First-principles data

compound, case, functional, remark, intrinsic coercive field from the path's steepest slope (forward) [MV/cm], intrinsic coercive field from the path's steepest slope (backward) [MV/cm]
"terbium-doped HfO₂ in the polar Pca2_1 phase, Tb on 12.5% of cation sites with compensating V_O on 3.12% of O sites", "zero external stress, one special quasi-random Hf₂₈Tb₄O₆₂ cell, domain-wall-free switching with interchange of the spacer and polar layers", r²SCAN, the same calculation in r2SCAN+rVV10 missed its lab check; real films switch at far lower fields, 10.1, 3.0
"erbium-doped ZrO₂ in the polar Pca2_1 phase, Er on 6.25% of cation sites with compensating V_O on 1.56% of O sites", "(111) epitaxial film, biaxial strain of -2%, alloy modelled by one Zr₃₀Er₂O₆₃ SQS, spatially uniform switching where the spacer layers turn polar and the polar layers turn into spacers", r²SCAN, the same calculation in r2SCAN+rVV10 missed its lab check; real films switch at far lower fields, 6.8, 4.4